Simulation summary

[r2SCAN] Sc4Ir7Ge6 [Im-3m], (111) surface, Ir-terminated, with 3 Ge beneath: workfunction = 4.61 eV
[r2SCAN] Ti3Al4C6 [R-3m], (10-14) surface, ending in half a plane of Ti over Al and 2 C: workfunction = 4.05 eV
[r2SCAN] Cu3Sn [P63/mmc], (10-10) surface, Sn-terminated, with Cu beneath: workfunction = 4.49 eV
[r2SCAN] antiperovskite Fe3SnC [Pm-3m], (111) surface, C-terminated, with Fe3Sn beneath: workfunction = 5.13 eV
[r2SCAN] LaMnOSe2 [C2/m], (101) surface, O-terminated, with Se beneath: workfunction = 5.49 eV
[r2SCAN] Cu3Sn(PO4)4 [Pm], (100) surface, ending in 3 O over O: workfunction = 7.41 eV
[r2SCAN] Na4Si23 [Pm-3n], (110) surface, ending in NaSi over Si: workfunction = 3.80 eV
[r2SCAN] Cu2ZnSnSeS3 [P1], (11-1) surface, SnS2-terminated, with Cu beneath: workfunction = 5.26 eV
[r2SCAN] BaZn2Sn2 [P4/nmm], (001) surface, terminated by half a plane of Ba, with Sn beneath: workfunction = 2.85 eV
[r2SCAN] D019 MoCo3 [P63/mmc], (10-10) surface, terminated by 2 Co, with MoCo beneath: workfunction = 4.69 eV
[r2SCAN] β-MoSi2 [P6222], (0001) surface, ending in MoSi2 over MoSi2: workfunction = 4.12 eV; vs experiment: MoSi2 (I4/mmm): work function 4.73 eV
[r2SCAN] spinel trinickel tetrasulfide, (100) surface, Ni-terminated, with Ni2S4 beneath: workfunction = 5.68 eV
[r2SCAN] DyBCO (DyBCO), (100) surface, Cu3O5-terminated, with Ba2DyO2 beneath: workfunction = 6.28 eV
[r2SCAN] CuMg3O4 [Pm-3m], (100) surface, Mg2O2-terminated, with CuMgO2 beneath: workfunction = 3.40 eV
[r2SCAN] TmMn2 [P63/mmc], (10-11) surface, terminated by half a plane of Mn, with Mn and TmMn beneath: workfunction = 3.45 eV
[r2SCAN] Nb5MoSn2 [P-4m2], (100) surface, ending in half a plane of NbMoSn over Nb: workfunction = 4.15 eV
[r2SCAN] Co2RhPt [P4/mmm], (001) surface, terminated by 2 Co, with RhPt beneath: workfunction = 4.32 eV
[r2SCAN] Ni2Pt3Zn [P4/mmm], (100) surface, terminated by half a plane of Ni2Zn, with 3 Pt beneath: workfunction = 4.62 eV
[r2SCAN] L10 NbIr, (100) surface, Nb-terminated, with Ir beneath: workfunction = 3.67 eV
[r2SCAN] NbNiB2 [Pnma], (100) surface, terminated by half a plane of Ni, with Nb beneath: workfunction = 4.29 eV
[r2SCAN] Ti4InN [Cmcm], (010) surface, terminated by 2 Ti, with TiInN beneath: workfunction = 3.64 eV
[r2SCAN] Hf2PtAl3 [R-3m], (0001) surface, ending in Hf over Pt: workfunction = 3.83 eV
[r2SCAN] ZrCuSi [Pnma], (001) surface, ending in Cu over Si: workfunction = 4.50 eV
[r2SCAN+rVV10] Ba3Ge2N2 [P21/m], (100) surface, Ge-terminated, with Ba beneath: workfunction = 2.74 eV